Simulation summary

neutral aqueous hydrolysis of the Si–N linkage in a Si(OSiH3)(NH2)2-NHSiH3 cluster representing silicon oxynitride, associative mechanism in pure water, 3 extra explicit H2O, alternative to the lowest-energy path found by ωB97M-V/C-PCM//B3LYP-D4 (remark: this method missed its lab check; ωB97M-V's Si-N barriers are far below those from measured etch rates) -> Δ‡G at 25 °C (greatest increase from the reactants or any preceding local minimum) 94.7 kJ mol⁻¹
acid hydrolysis of the Si–N bond in the silicon nitride cluster model Si(NH2)2(OH)-NHSiH3 by H3O⁺ in aqueous solution, 6 added explicit waters, c(etchant) = 1 mol/L, along the associative path by ωB97M-V/SMD//B3LYP-D4 (remark: this method missed its lab check) -> ΔE(IM3, adduct) relative to separated reactants -157.6 kJ mol⁻¹, E(TS4) − E(separated reactants), 2 H transfers -91.5 kJ mol⁻¹, E_rel of intermediate 4 (adduct, electronic energy, zero at isolated reactants) -92.7 kJ mol⁻¹, electronic energy of TS5 relative to separated reactants, H transfer -79.8 kJ mol⁻¹, ΔE_elec of the adduct Int5 relative to infinitely separated reactants -107.1 kJ mol⁻¹, TS6 electronic energy relative to separated reactants (Si-N bond breaking) -86.3 kJ mol⁻¹
ZrSi2 in Cmcm, Na on Si's site, the lowest of the inequivalent sites, rich limits set by the pure elements or spontaneous vacancies, ignoring other compounds by RPBE on r2SCAN geometries (remark: not checked against measurements) -> solution energy of Na under Zr-rich conditions, relative to bulk Na 1.08 eV, solution energy of Na under Si-rich conditions, relative to bulk Na 1.91 eV
N2O adsorbed on the Rh(111) surface with 1.9 preadsorbed acetylacetonate ligands per nm², 1.57 nm² cell, acac: acetylacetonate by rev-vdW-DF2 (remark: this method missed its lab check on clean surfaces; the clean surface's cell may differ in width) -> adsorption energy penalty vs. the clean surface (positive = weaker binding) -0.04 eV